First-principles data

formula  symmetry  system  method  remark  result
CoSi (cobalt monosilicide)  P2$_1$3  freestanding [111]-oriented nanowire, 0.59 nm in diameter,, 20 atoms per repeat, as Co10Si10, 300 K, current along the wire, by projection on atomic spheres  r2SCAN  a lower magnetic state may have been missed; magnetic here, unlike the bulk, perhaps spuriously  share of the ballistic conductance (on the undercoordinated atoms) 95.0 %
the gas-phase ion-pair formation e⁻ + CH2SiH3 → SiH2CH2⁺ + H⁻ + e⁻  -  parent molecule: silylmethyl radical  PBE0-D3(BJ)//ωB97X-D3(BJ)  not checked against measurements  thermochemical threshold energy at 0 K 10.42 eV
reaction Ir(C2H4)2(Cp)* → Ir(C2H4)(Cp)* + C2H4* on Ir(211)  -  -  r2SCAN+rVV10//rev-vdW-DF2  the same calculation in rev-vdW-DF2 missed its lab check; it probably has a faster way to split  activation barrier from the adsorbed reactant 0.45 eV; energy of the transition state relative to the gas-phase reactant -3.83 eV
reaction CH3CH2C(O)CCHCHCH* + O* → CH3CH2C(O)CCHCHC* + OH* on the Co(0001) surface  -  -  harmonic transition-state theory on optB88-vdW//rev-vdW-DF2  the same calculation in rev-vdW-DF2 missed its lab check on barriers  log10 of the forward rate constant in s⁻¹ (200 °C, per site at unit coverages) 1.1; log10 of the forward rate constant in s⁻¹ (300 °C, per site at unit coverages) 3.2; log10 of the forward rate constant in s⁻¹ (400 °C, per site at unit coverages) 4.7; log10 of the backward rate constant in s⁻¹ (300 °C, per site at unit coverages) 4.9